Computed values

r²SCAN gives H_i defect in amorphous In-Hf oxide, cation ratio In:Hf = 5:1 (charge state -1, present as –OH, cation shell of O: Hf (2.25 Å), In (2.37 Å), Hf (2.51 Å), second O neighbor of H at 1.91 Å) (remark: a learned potential made the glass; this method's wavenumbers just missed their lab check) a calculated harmonic O-H stretch frequency of 3446 cm^-1, a bond length d(O-H) of 0.979 Å and a Bader atomic charge of H of 0.60 e.
DD-r2SCAN gives the gallium–gallium complex (Ga_Ge–Ga_Ge) in rutile GeO₂ (lowest-energy configuration for each charge state) (remark: the pair may not be bound; not checked against measurements) a double acceptor level (-2/-1) above E_v of 1.47 eV, a pressure derivative of the (-1/-2) level position above the valence-band maximum of 2 meV/GPa and a pressure coefficient of the depth of the (-1/-2) charge transition level below the conduction band edge of 50 meV/GPa.